In the lab, KNiF3 (Pm-3m) shows a bulk modulus of 85.07 GPa (cubic perovskite, 298 K, adiabatic, from single-crystal elastic constants, ultrasonic pulse). According to HSEsol, perovskite potassium trifluoronickelate in No. 221 has a bulk modulus of 92 GPa. At the r2SCANh, Reuss's bound, as under hydrostatic pressure level, BaZnF4 in Cmc21 shows a bulk modulus of 59 GPa.